First-principles data

L21 YAg2In by LDA -> calculated energy gap 0.0 eV
orthorhombic Au2TiSe3 in #44 by optB88-vdW (remark: doubtful) -> effective mass of electrons 2.55 m_e
Na4Br2IClF4 in Amm2 by SevenNet-l3i5 (machine-learned potential) (remark: without LO-TO splitting) -> highest Γ-point phonon frequency 357 cm-1
cubic ZrTaHf2 in #225 by GGA-PBEsol -> formation energy from the elements 0.2 eV/atom
ZrScFePd in I4/mmm by HSE06 (remark: doubtful) -> formation energy from the elements -0.5 eV/atom
tetragonal VIrAl2 in #123 by GGA-PBEsol -> elastic stiffness constant C13 159.7 GPa, elastic stiffness constant C33 243.2 GPa, elastic stiffness constant C44 125.2 GPa, free-carrier plasma energy averaged over all directions 4.859 eV, ħω_p,ab 5.513 eV, ħω_p,c 3.171 eV
monoclinic In2Ga4AsP3Sb2 in #5 by GGA-PBEsol -> cell volume per atom 25 Å³/atom
tetragonal Ta3W5 in #123 by HSE06 -> formation energy from the elements -0.1 eV/atom
cubic TiRhBi in #216 by r²SCAN -> elastic stiffness constant C44 44.76 GPa, Poisson's ratio (Voigt–Reuss–Hill average) 0.350, longitudinal wave velocity of the polycrystalline aggregate 4.492 km s⁻¹, transverse wave speed cT in a polycrystalline solid 2.157 km s⁻¹, Debye temperature ΘD from the average sound velocity 265.0 K
tetragonal ordered GeS0.2Se0.6Te0.2 in #107 by PET-OMAD-S (machine-learned potential) -> cell volume per atom 22 Å³/atom
monoclinic GaB3PAs3 in #8 by GGA-PBEsol -> minimum optical phonon frequency ω_min at the Γ point (imaginary modes negative) 67.86 cm-1
Mn2ZnGaGe2 in Cmcm by MACE-MPA-0 (machine-learned potential) -> Hill shear modulus 44.24 GPa, VRH Young's modulus 113.1 GPa, highest Gamma-point phonon wavenumber of the calculated cell 212.8 cm-1, enthalpy of mixing ΔH_mix from the I4/mmm end members MnGaGe and MnZnGe 4.301 meV/atom, Poisson's ratio (Voigt–Reuss–Hill average) 0.278, longitudinal wave velocity of the polycrystalline aggregate 4.465 km s⁻¹
tetragonal Fr2CsBiH2F4 in #139 by PET-MAD-S 1.6 (machine-learned potential) -> cell volume per atom 26 Å³/atom
trigonal Pd2AuIn3 in #164 by HSE06 -> calculated energy gap 0.0 eV
trigonal SrNiTeO6 in #149 by PBEsol+U -> effective mass of electrons 2.09 m_e
tetragonal FeNi2MgN in #123 by r²SCAN -> magnetic moment per atom 0.6 μ_B/atom